Computed values

monoclinic Mg4CuIn (space group #15), (010) facet, 12.4 Å thick film
functional: WC
density of states within about 0.2 eV of the Fermi level: 0.416 states/eV per atom

cubic AgAuSn (space group #216), (110) facet, 11.3 Å thick film
functional: rVV10
remark: doubtful
density of states within about 0.2 eV of the Fermi level: 0.459 states/eV per atom

tetragonal KRh2P2 (space group #139), (101) facet, 7.4 Å thick film
functional: HSE06
density of states within about 0.2 eV of the Fermi level: 0.539 states/eV per atom

orthorhombic V3GaC (space group #63), (110) facet, 8.5 Å thick film
functional: HSE12
density of states within about 0.2 eV of the Fermi level: 0.291 states/eV per atom

orthorhombic W6Mo (space group #69), (001) facet, 15.6 Å thick film
functional: PBEsol
density of states within about 0.2 eV of the Fermi level: 0.651 states/eV per atom

LaPdAuSn2 (space group P21/m), (010) surface, 9.2 Å film
functional: r2SCAN
density of states within about 0.2 eV of the Fermi level: 0.536 states/eV per atom

ReO3 (space group P6/mmm), (10-10) surface, 6.2 Å film
functional: HSE06
density of states within about 0.2 eV of the Fermi level: 0.167 states/eV per atom

tetragonal MoCu (space group #123)
functional: BLYP
density of states within about 0.2 eV of the Fermi level: 0.691 states/eV per atom
mean Fermi velocity: 5.754 10⁵ m/s

orthorhombic NiGe
functional: LDA
density of states within about 0.2 eV of the Fermi level: 0.294 states/eV per atom

tetragonal W5Mo4 (space group #139)
functional: r2SCAN
density of states within about 0.2 eV of the Fermi level: 0.474 states/eV per atom

Cu2Ge (space group P4/nmm)
functional: r²SCAN+SOC
density of states within about 0.2 eV of the Fermi level: 0.333 states/eV per atom

orthorhombic HfNb2P (space group #63), (010) facet, 9.8 Å thick film
functional: TM
density of states within about 0.2 eV of the Fermi level: 0.852 states/eV per atom

tetragonal Pt2AgZn2 (space group #127), (101) facet, 10.5 Å thick film
functional: r²SCAN+SOC
density of states within about 0.2 eV of the Fermi level: 0.334 states/eV per atom

Rh3GeBi2 (space group Cmc21), (100) surface, 17.4 Å film
functional: PBEsol
density of states within about 0.2 eV of the Fermi level: 0.635 states/eV per atom

orthorhombic SnSi3CGe3 (space group #38), (010) facet, 20.6 Å thick film
functional: PBEsol
remark: doubtful: the cells may differ in a second way, such as a distortion that only some of them made, so their differences needn't come from the stated change
density of states within about 0.2 eV of the Fermi level: 0.265 states/eV per atom

SrFeRhAs2 (space group I-4m2)
functional: r²SCAN+rVV10
density of states within about 0.2 eV of the Fermi level: 0.415 states/eV per atom

hexagonal BaPdAs (space group #187)
functional: TM
density of states within about 0.2 eV of the Fermi level: 0.604 states/eV per atom
mean Fermi velocity: 4.605 10⁵ m/s

orthorhombic CoNiSi2 (space group #26), (010) facet, 5.8 Å thick film
functional: r2SCAN
density of states within about 0.2 eV of the Fermi level: 0.696 states/eV per atom

orthorhombic LaAlGe2 (space group #63), (001) facet, 9.4 Å thick film
functional: HSE06
remark: doubtful
density of states within about 0.2 eV of the Fermi level: 0.213 states/eV per atom

orthorhombic CaLa5Au6 (space group #71), (001) facet, 15.7 Å thick film
functional: PBEsol
remark: doubtful
density of states within about 0.2 eV of the Fermi level: 0.765 states/eV per atom

BaIrGe (space group P4/nmm), (100) surface, 6.3 Å film
functional: r2SCAN
density of states within about 0.2 eV of the Fermi level: 0.438 states/eV per atom

orthorhombic ZrSnTe4 (space group #74), (110) facet, 8.4 Å thick film
functional: PBEsol
remark: doubtful
density of states within about 0.2 eV of the Fermi level: 0.336 states/eV per atom

Mg4Ag3 (space group I4/mmm)
functional: HISS
density of states within about 0.2 eV of the Fermi level: 0.234 states/eV per atom

Pt3Ag2, (0001) film, about 12 Å thick
functional: r²SCAN-L
density of states within about 0.2 eV of the Fermi level: 0.561 states/eV per atom